formula & symmetry & method & density of states N(E) averaged over approximately E$_{F}$ ± 0.4 eV [states/eV per atom] \\
\hline
Rb2PdPtO4 & Pm, No. 6 & r²SCAN-L & 0.719 \\